PBE gives Pd$_{5}$PtSn$_{2}$ in Pmm2, #25 (at p = 2.5 GPa) a volume of 16 Å³ per atom.
PBE gives an ultrathin sheet of SbScSe$_{2}$Te (remark: without LO-TO splitting) a highest zone-center phonon frequency of 252 cm⁻¹.
PBEsol gives LuVHg in Fmm2 (-3% biaxial strain in the (010) plane, other dimensions held) a largest spin moment on one atom of 2.421 μB and a mean in-plane stress, positive in tension of -7.880 GPa.
r²SCAN predicts that Cu$_{3}$S$_{2}$ in P4mm, #99 has a formation energy of -0.2 eV per atom.
PBE gives Hg$_{2}$Mg$_{2}$S$_{3}$Se in R3m, #160 a mean electron effective mass of 0.09 electron masses.
PBEsol gives ordered Ga$_{1.5}$Al$_{0.5}$O$_{3}$ in Cm, #8 a volume of 10 Å³ per atom.
MACE-MPA-0 (machine-learned potential) predicts that O$_{9}$SeW$_{2}$ in P4/mmm, #123 (at p = 4.5 GPa) has a volume of 14 Å³ per atom.
PBEsol predicts that ordered Si$_{0.5}$Ge$_{0.5}$ in P3m1, #156 (at p = 3 GPa) has a volume of 21 Å³ per atom.